HfSSe [P3m1] by HSE06+D3(BJ) → volume 22 Å³/atom
orthorhombic ZrPdGeSi [No. 31] by HSE12s → computed band gap 0.0 eV